DFT results

- Al3Sc (Pm-3m), random substitution of aluminum by phosphorus, 5.8 per 100 lattice sites, or 8% of the Al sites: DFT (PBEsol) root-mean-square displacement of atoms from their ideal lattice positions 0.09 Å, largest principal lattice strain in any cell vs. the perfect crystal at the same volume (±2 points) 0.5 %
- RuAl (Pm-3m), randomly placed Ge atoms on Al sites, 25.0 per 100 lattice sites, or 50% of the Al sites: DFT (PBEsol) root-mean-square displacement of atoms from their ideal lattice positions 0.05 Å, largest principal lattice strain in any cell vs. the perfect crystal at the same volume (±2 points) 0.2 %
- Co2Si (Pnma), vacancies created by randomly removing Co atoms, 3.1 per 100 lattice sites, or 5% of the Co sites, begun with parallel moments: DFT (PBEsol) root-mean-square displacement of atoms from their ideal lattice positions 0.07 Å, largest principal lattice strain in any cell vs. the perfect crystal at the same volume (±2 points) 0.7 %
- Al (Fm-3m), random substitution of aluminum by zirconium, 12.0 per 100 lattice sites: DFT (PBEsol) root-mean-square displacement of atoms from their ideal lattice positions 0.12 Å, largest principal lattice strain in any cell vs. the perfect crystal at the same volume (±2 points) 1.1 %
- TiSi2 (Fddd), random substitution of titanium by tungsten, 2.9 per 100 lattice sites, or 9% of the Ti sites: DFT (PBEsol) root-mean-square displacement of atoms from their ideal lattice positions 0.02 Å, largest principal lattice strain in any cell vs. the perfect crystal at the same volume (±2 points) 0.2 %
- Zr2Si (I4/mcm), random substitution of silicon by zirconium, 6.2 per 100 lattice sites, or 19% of the Si sites: DFT (PBEsol) root-mean-square displacement of atoms from their ideal lattice positions 0.10 Å, largest principal lattice strain in any cell vs. the perfect crystal at the same volume (±2 points) 1.7 %
- CoSi (P213), randomly placed interstitial N atoms, 3.1 per 100 lattice sites, begun with parallel moments: DFT (PBEsol) root-mean-square displacement of atoms from their ideal lattice positions 0.12 Å, largest principal lattice strain in any cell vs. the perfect crystal at the same volume (±2 points) 0.7 %, mean coordination number (CN) of an interstitial with Si atoms 2, mean coordination number (CN) of an interstitial with Co atoms 2.7
- Rh (Fm-3m), random substitution of rhodium by zinc, 5.8 per 100 lattice sites: DFT (PBEsol) root-mean-square displacement of atoms from their ideal lattice positions 0.01 Å, largest principal lattice strain in any cell vs. the perfect crystal at the same volume (±2 points) 0.1 %
- Nb (Im-3m), randomly distributed F interstitials, 6.0 per 100 lattice sites: DFT (PBEsol) root-mean-square displacement of atoms from their ideal lattice positions 0.17 Å, largest principal lattice strain in any cell vs. the perfect crystal at the same volume (±2 points) 2.0 %, mean coordination number (CN) of an interstitial with Nb atoms 5.7
- NiAl (Pm-3m), random substitution of aluminum by zirconium, 11.8 per 100 lattice sites, or 24% of the Al sites: DFT (PBEsol) root-mean-square displacement of atoms from their ideal lattice positions 0.21 Å, largest principal lattice strain in any cell vs. the perfect crystal at the same volume (±2 points) 1.7 %
- Ta (Im-3m), random substitution of tantalum by palladium, 12.0 per 100 lattice sites: DFT (PBEsol) root-mean-square displacement of atoms from their ideal lattice positions 0.05 Å, largest principal lattice strain in any cell vs. the perfect crystal at the same volume (±2 points) 0.6 %
- Ru2Al3 (I4/mmm), anti-site disordering, long-range order parameter 0.00, where 1 is ordered and 0 random, begun with parallel moments: DFT (PBEsol) (remark: the lattice partly rebuilt itself on relaxing; a cell changed shape, which a film might not allow; relaxed without spin) root-mean-square displacement of atoms from their ideal lattice positions 0.43 Å, largest principal lattice strain in any cell vs. the perfect crystal at the same volume (±2 points) 5.7 %